| Formula | Symmetry | System | Method | Remark | Result | experiment |
|---|---|---|---|---|---|---|
| LaNbMnGe₂ | I4̄m2, #119 | - | HSE12 | - | computed energy gap 0.00 eV | - |
| InAlGaAs₂Sb | P1, #1 | - | DFT-PBEsol | doubtful: it relaxed to a cell whose proportions differ from the given one's by over 8% | electron band mass 0.03 m_e | - |
| ordered GaSe₀.₃₇₅S₀.₆₂₅ | P3m1, #156 | S_{Se}⁰ center (site 3 of 3), cell size N_atoms = 48 | HSE06+D3 | - | average outward movement of the atoms coordinating the defect site -0.053 Å; largest displacement of a host atom 0.053 Å | - |
| θ-TaN | P6̄m2, #187 | - | DFT-HSE06 | - | single-crystal elastic constant C33 913.3 GPa; single-crystal elastic constant C44 264.0 GPa; polycrystalline Poisson's ratio ν (Hill average) 0.203; longitudinal acoustic velocity (polycrystalline average) 6.994 km s⁻¹; transverse elastic wave velocity in the polycrystal 4.269 km s⁻¹; Θ_D (elastic) 637.6 K | - |
| Au | R3̄m, #166 | (0001) surface plane, film thickness 7.1 Å | PBEsol+D3(BJ) | doubtful: it includes the strain energy of another functional's geometry | surface formation energy 1.69 J/m^2 | Au (Fm-3m): mean surface energy 1.37 J/m² (measurement temperature uncertain) |
| MoMn₂B₄ | Immm, #71 | V_{B}⁰ center (3-fold site), cell size N_atoms = 35 | DFT-r2SCAN | - | average outward movement of the atoms coordinating the defect site -0.029 Å; largest displacement of a host atom 0.035 Å | - |
| LaYCo2 | Amm2 | (010) surface, 4.0 Å film | optB86b-vdW | doubtful | N(E) within ~0.2 eV of E_F 1.187 states/eV per atom | - |
| antiperovskite Sr₃SnO | - | S_{Sn} center, 1 out of 8 | DFT-r2SCAN | - | total magnetization of the cell 0.000 μB; maximum atom-resolved spin moment 0.000 μB | - |